* B2LaO6Y (P-1), (010) slab, differently terminated: r²SCAN surface energy 1.08 J/m²
* sulvanite-type Cu3Se4Ta (P-43m), (110) slab: r²SCAN surface energy 0.60 J/m²
* zinc iridium sulfide (ZnIr2S4) (C2/m), (101) slab: r²SCAN (remark: perhaps lowered by a distortion) surface energy 0.45 J/m²
* ruthenium zinc silicide (Ru4ZnSi3) (P4/mmm), (112) slab: r²SCAN surface energy 1.97 J/m²
* yttrium scandium molybdenum antimonide (Y3Sc3MoSb2) (P-62m), (11-20) slab: r²SCAN surface energy 1.10 J/m²
* barium aluminum niobium oxide (Ba2AlNbO6) (R-3m), (01-18) slab: r²SCAN surface energy 0.97 J/m²
* tantalum molybdenum nitride (TaMo3N6) (P6_3/mcm), (11-24) slab: r²SCAN surface energy 2.13 J/m²
* lithium titanium tantalum nitride (LiTiTa3N5) (C2/m), (100) slab: r²SCAN surface energy 2.26 J/m²
* Te4S5 (C2), (201) surface: r2SCAN+rVV10 surface energy 0.21 J/m²
* As2O5 (C2/c), (100) slab: r2SCAN+rVV10 surface energy 0.93 J/m²
* ReB2-type WB2 (P63/mmc), (20-21) surface: r²SCAN surface energy 3.41 J/m²
* macedonite (O3PbTi), (001) slab: r²SCAN (remark: may be polar) surface energy 2.24 J/m²
* intermetallic TaFeSn (F-43m), (100) slab: r²SCAN surface energy 2.00 J/m²
* bismuth indium tantalum oxide (Bi2InTaO7) (Imma), (110) slab: r²SCAN (remark: perhaps lowered by a distortion) surface energy 0.92 J/m²
* GaInO6Te (P321), (10-11) slab: r²SCAN (remark: may be polar) surface energy 1.27 J/m²
* CuO3Si (P4/m), (120) slab: r2SCAN+U+rVV10 surface energy 0.24 J/m²